| formula | space group | system | theory | lowest zone-center optical phonon frequency (negative if imaginary) [cm-1] | average κL at 300 K [W/(m·K)] | orientation-averaged phonon thermal conductivity at 300 K for isotopically pure material [W/(m·K)] | measured |
|---|---|---|---|---|---|---|---|
| CaF2 | Fm-3m | -1.5% uniaxial strain along [110] | PBEsol | 241.7 | 8.993 | 9.035 | unstrained CaF2 (Fm-3m): thermal conductivity = 9.71 W/(m K) (298 K) |